DFT results

When cadmium titanium oxide (Cd2Ti3O8) [P63mc, #186] is calculated with r2SCANh, the calculated lowest direct bandgap is 3.73 eV, the calculated band gap including spin-orbit coupling is 3.60 eV, the density ρ is 5.16 g/cm3 and the energy relative to competing phases is 61 meV per atom.
When barium copper arsenide (Ba3Cu4As4) [C2/m, #12] is calculated with DFT-r2SCAN, the atomic volume is 24 Å³/atom.
We ran r2SCAN+rVV10 on Cu3NbS2Te2 [Cmm2, #35] and found that its maximum directional lattice thermal conductivity at 300 K from the Boltzmann transport equation with r2SCAN is 6.53 W/(m K).
When GeSb3Se6 [R3] is calculated with vdW-DF-cx, the atomic volume is 27 Å³/atom.